Computed values

* 2H-MoS2 in P63/mmc, F on S's site, net spin 0 μB at charge +1 and 1 μB at charge 0: DD-r2SCAN (remark: the carrier changes its orbital on the way; such barriers missed their lab check, and real ones can be far lower) activation barrier for capture of an electron at charge +1, Marcus model 0.16 eV, hole capture barrier Eb (classical, CCD, initial charge state q = 0) 0.03 eV, Eb (Marcus), hole capture, q = 0 0.04 eV
* ZrO2(001) (monoclinic phase, bare surface), etch step Br2(g) → Br (on 1 O) + Br (on 2 Zr), with the surface's O-Zr and Zr-O formed, and O-Zr and Zr-O parted (Br2 breaking its Br-Br bond), 1.07 nm² surface cell: r2SCAN+rVV10 (remark: not checked against measurements; a higher saddle may lie on the way; the saddle covers only a later part of the step; the saddle may be that of another motion; the surface is metastable, as it has a lower form) forward activation energy, relative to the initial state (IS) 0.46 eV, energy of the transition state relative to the isolated reactants -1.41 eV